Calculated properties

compound; space group; theory; result
Mg6Rh5Pt; Immm; r²SCAN; "400–700 nm absorption cross section per volume of a sphere in water in the small-particle limit 25 μm²/μm³; 700–1350 nm absorption cross section per volume of a sphere in water in the small-particle limit 6.1 μm²/μm³"
VSbS4; C2/m; r2SCAN+rVV10; "theoretical smallest direct band-gap energy Eg,dir 0.61 eV; theoretical band gap including spin-orbit coupling 0.60 eV"